amorphous InGaZnO_x (In/Ga/Zn molar ratio 2/3/1), O atom (bonded to 3 In and 1 Zn; to 2 In and 1 Ga without the defect; 2.79 Å from the defect) at interstitial H (charge -1; as a hydroxyl; nearest metals In at 2.6 Å, Ga at 2.6 Å, In at 2.7 Å, Ga at 2.8 Å and In at 2.8 Å) by HSE06 on r²SCAN geometries (remark: such values missed their lab check; a learned potential made the glass; metals trap two of the electrons, and in HSE06 such forms are almost never as stable as charge +1; includes a lasting rearrangement of the glass) => nuclear quadrupole coupling constant C_Q of ¹⁷O -3.75 MHz
C1 Mo1 (space group P-6m2, No. 187), one F atom captured by the C monovacancy, F next to 6 Mo and 8 C by r2SCAN meta-GGA => F Bader charge -0.78 e, F Bader volume 8.1 Å3
dissociation of adsorbed SiH3N(CH3)2 into adsorbed N(CH3)2 and SiH3 on the Si-terminated (112) surface of tetragonal MoSi2 carrying 8.1 CO per nm², 1.24 nm² cell by RPBE//rev-vdW-DF2 (remark: the surface itself rearranges; the layer rearranges into a lower form than its reference; the layer has a lower arrangement that the search missed; counts from the reactant's rearranged layer; the top may be too high, as its layer is in a higher form than the reactant's; may include a further rebuilding of the surface; the reactant is unbound in this method, so this means little) => activation barrier relative to the adsorbed reactant 3.63 eV
amorphous InGaZnO_x (In/Ga/Zn molar ratio 3/1/2), In atom (bonded to 6 O; 3.90 Å from the defect) at interstitial H (charge +1; as a hydroxyl; nearest metals Zn at 2.5 Å, In at 2.5 Å, In at 2.8 Å, In at 2.9 Å and Ga at 2.9 Å) by HSE06 on r²SCAN geometries (remark: such values missed their lab check, which had only other elements; a learned potential made the glass) => C_Q(¹¹⁵In) -139 MHz
zircon-type ZrSiO4, V_O-N_O associate, charge -1 by r2SCAN meta-GGA (remark: such values missed their lab check) => O 1s ΔBE (initial state, defective minus perfect crystal, 2-atom average at 3.8 Å from the defect center) -0.43 eV, oxygen 1s initial-state core-level shift (CLS) in binding energy with respect to the pristine crystal, for the one atom with the lower value among 2 inequivalent types 4.0 Å from the center of the defect -0.44 eV, initial-state ΔE_B(O 1s) w.r.t. perfect crystal (one atom at r = 4.0 Å from defect center, higher-valued of 2 site types at this r) -0.33 eV
one additional O atom incorporated in an amorphous Ru50Zr50 matrix, mean over cells, without zero-point energy by PBEsol on rescaled r²SCAN geometries (remark: not checked against measurements; for H in metallic glasses such barriers are mostly above the measured ones; a learned potential made the glass) => overall activation barrier per atom for permeation from triplet O2 in the gas phase -2.73 eV
wurtzite AlN (space group P63mc), Ta on Al's site, neutral, 2 unpaired electrons by r²SCAN + T-matrix (remark: not checked against measurements; leaves out scattering by the defect's spin or reorientation) => lowest phonon scattering resonance frequency (sharp or broad) from phase-shift analysis 2.7 THz
β-Si3N4(0001) with 6.0 NH2 and 6.0 NH per nm², band of the antisymmetric deformation of CH3 bonded to C (mixed with the umbrella of CH3 bonded to O; antisymmetric deformation of CH3 bonded to O; 5 modes per cell) at the reacting site after the step N-H* + Hf(MeCp)2Me(OMe) → N-Hf(MeCp)2(OMe)* + CH4, 1.5 nm² cell by DFT (PBEsol) (remark: not checked against measurements; the product may have lower forms) => IR intensity per cell with the field normal to the surface 13 km/mol
Si(100)-(2×1), with one H on each dimer atom, reaction Si-H* + Zr(NEtMe)4 → Si-NEtMe* + ZrH(NEtMe)3 (ligand's swap with surface hydrogen), 1.18 nm² cell by r²SCAN+rVV10 (remark: not checked against measurements; crowded by its periodic images; the saddle covers only part of the step) => energy barrier relative to the adsorbed reactants 0.91 eV, saddle-point energy relative to the reactant asymptote 0.04 eV, E_a,rev (from adsorbed products) 0.56 eV
BaF2(111), ligand transfer F* + BCl3 → Cl* + BFCl2, which hands Cl to a top Ba atom (originally bonded to 7 F), 1.48 nm² cell by r²SCAN+rVV10 (remark: the saddle may be that of another motion) => zero-point correction to the activation barrier from the adsorbed state 0.00 eV, change in zero-point energy from the separated reactants to the transition state 0.03 eV
AlH2(CH3) adsorbed on Al/Cu-terminated θ-CuAl2(101) by RPBE//rev-vdW-DF2 (remark: the same calculation in rev-vdW-DF2 missed its lab check) => ΔE_ads (negative for stable adsorption) -1.15 eV, E_form (ref. Al(s), CH4(g), H2(g)) 0.40 eV
lone iridium adatom at an A step on Ir(111) whose edge has indium in every second site by transition-state theory on PBEsol with r²SCAN+rVV10's prefactor (remark: the same calculation in r2SCAN+rVV10 missed its lab check on barriers; the adatom is metastable, as it's lower once it enters or rearranges the surface; the added element's arrangement is assumed; the prefactor is assumed, and may be tenfold off) => push-out rate per path for descending the step at 25 °C 7.9e+08 s⁻¹, push-out rate per path for descending the step at 100 °C 4e+09 s⁻¹, push-out rate per path for descending the step at 250 °C 2.5e+10 s⁻¹, push-out rate per path for descending the step at 400 °C 7e+10 s⁻¹